RPBE//r²SCAN+rVV10 run on HfF4(100) with one added HfF4 unit, reaction Hf(NMe2)* + F* + Ga(NMe2)3(g) → Hf(NMe2)2* + GaF(NMe2)2(g) at the added Hf atom (originally bonded to 6 F), 1.52 nm² cell (remark: not checked against measurements) finished: reaction energy of the ligand uptake step = 0.63 eV
ωB97M-V//r²SCAN+rVV10 run on GaN(0001), with three Cl for every four top Ga atoms, reaction Ga* + Cl* + NH3(g) → Ga(NH2)* + HCl(g) at a top Ga atom (originally bonded to 3 N and 2 Cl), 1.05 nm² cell (remark: not checked against measurements; the polar slab has an unscreened field) finished: reaction energy of the ligand uptake step = 0.15 eV
RPBE//r²SCAN+rVV10 run on a-SiO2 carrying 1.4 free OH nm⁻², reaction Si(acnac)* + Hacnac(g) → Si(acnac)2* + H* (on O) (acnac = 4-iminopent-2-en-2-olate) at a top Si atom (originally bonded to 4 O), simulation cell with a 1.45 nm² cross-section parallel to the surface (remark: not checked against measurements; a state may be metastable; another Si also takes a fifth neighbour, which the equation doesn't show; one patch of a glass that a learned potential made; the site is in a strained three-membered ring; the surface is metastable, as it has a lower form) finished: reaction energy of the ligand uptake step = -0.09 eV
ωB97M-V//r²SCAN+rVV10 run on amorphous HfOF2, reaction Hf(NH3)* + NH3(g) → Hf(NH3)2* at a top Hf atom (originally bonded to 6 F), 1.39 nm² cell (remark: not checked against measurements; a state may be metastable; one site of one small amorphous model) finished: reaction energy of the ligand uptake step = -1.45 eV
rev-vdW-DF2//r²SCAN+rVV10 run on clean hexagonal La2O3(0001) surface, reaction La(acnac)2* + Hacnac(g) → La(acnac)3* + H* (on O) (acnac = 4-iminopent-2-en-2-olate) at a top La atom (originally bonded to 6 O), simulation cell with a 1.20 nm² cross-section parallel to the surface (remark: not checked against measurements; a state may be metastable; crowded by its periodic images) finished: reaction energy of the ligand uptake step = -1.10 eV
rev-vdW-DF2//r²SCAN+rVV10 run on CrF3(01-12) at its fivefold site, reaction CrCl2* + F* + SiCl4(g) → CrCl3* + SiFCl3(g) at a top Cr atom (originally bonded to 5 F), 1.27 nm² cell (remark: not checked against measurements; a state may be metastable; its electronic state is in doubt) finished: reaction energy of the ligand uptake step = 0.05 eV
r²SCAN+rVV10 run on α-AlF3, (11-20) surface, reaction AlBr2* + F* + HBr(g) → AlBr3* + HF(g) at a top Al atom (originally bonded to 5 F), simulation cell with a 1.39 nm² cross-section parallel to the surface (remark: not checked against measurements; a state may be metastable) finished: reaction energy of the ligand uptake step = 0.65 eV
HSE06-D3(BJ)//r²SCAN+rVV10 run on MgF2(110) surface, reaction Mg(NH2)* + F* + NH3(g) → Mg(NH2)2* + HF(g) at a top Mg atom (originally bonded to 5 F), simulation cell with a 1.58 nm² cross-section parallel to the surface (remark: not checked against measurements; a state may be metastable) finished: reaction energy of the ligand uptake step = 1.72 eV
HSE06-D3(BJ)//r²SCAN+rVV10 run on clean β-Ga2O3(010), reaction Ga(dmae)* + Hdmae(g) → Ga(dmae)2* + H* (on O) (dmae = 2-dimethylaminoethoxide) at a top Ga atom (originally bonded to 3 O), simulation cell with a 1.37 nm² cross-section parallel to the surface (remark: not checked against measurements; the surface is metastable, as it has a lower form) finished: reaction energy of the ligand uptake step = -2.96 eV
rev-vdW-DF2//r²SCAN+rVV10 run on non-crystalline ZrF4, reaction ZrI2* + F* + HI(g) → ZrI3* + HF(g) at a top Zr atom (originally bonded to 6 F), simulation cell with a 1.39 nm² cross-section parallel to the surface (remark: not checked against measurements; one site of one small amorphous model) finished: reaction energy of the ligand uptake step = 1.05 eV
ωB97M-V//r²SCAN+rVV10 run on m-HfO2(-111) chlorinated to 9.2 Cl per nm², reaction Hf* + CNCH3(g) → Hf(CNCH3)* at a top Hf atom (originally bonded to 4 O and 3 Cl), simulation cell with a 1.31 nm² cross-section parallel to the surface (remark: not checked against measurements; includes the strain of a crowded layer; may include a rearrangement of the surface) finished: reaction energy of the ligand uptake step = -1.40 eV
rev-vdW-DF2//r²SCAN+rVV10 run on LiF(100) surface, reaction Li* + F* + iPrOH(g) → Li(OiPr)* + HF(g) at a top Li atom (originally bonded to 5 F), simulation cell with a 1.18 nm² cross-section parallel to the surface (remark: not checked against measurements) finished: reaction energy of the ligand uptake step = 1.03 eV
r²SCAN+rVV10 run on (111) crystal plane of beta-phase PbF2, as a surface, reaction Pb(HCOO)* + F* + HCOOH(g) → Pb(HCOO)2* + HF(g) at a top Pb atom (originally bonded to 7 F), simulation cell with a 1.35 nm² cross-section parallel to the surface (remark: not checked against measurements; may include a rearrangement of the surface) finished: reaction energy of the ligand uptake step = -0.17 eV
rev-vdW-DF2//r²SCAN+rVV10 run on fluorinated monoclinic ZrO2(-111), with 18.0 F per nm², reaction Zr(C2H5)* + F* + C2H6(g) → Zr(C2H5)2* + HF(g) at a top Zr atom (originally bonded to 6 F; already out on the surface, 6.4 Å from its lattice site), in a rebuilt form of the surface, 1.33 nm² cell (remark: not checked against measurements; includes a rearrangement of the surface; the surface has many rebuilt forms, and lower ones may exist; the surface is metastable, as it has a lower form) finished: reaction energy of the ligand uptake step = 2.36 eV
ωB97M-V//r²SCAN+rVV10 run on CuBr(110) surface, reaction Cu* + Br* + Hhfac(g) → Cu(hfac)* + HBr(g) at a top Cu atom (originally bonded to 3 Br), simulation cell with a 1.78 nm² cross-section parallel to the surface (remark: not checked against measurements; a state may be metastable; the whole slab distorted, so it may not be the real surface) finished: reaction energy of the ligand uptake step = 1.09 eV
RPBE//r²SCAN+rVV10 run on SrF2(111) surface, reaction Sr* + F* + iPrOH(g) → Sr(OiPr)* + HF(g) at a top Sr atom (originally bonded to 7 F), simulation cell with a 1.29 nm² cross-section parallel to the surface (remark: not checked against measurements) finished: reaction energy of the ligand uptake step = 1.11 eV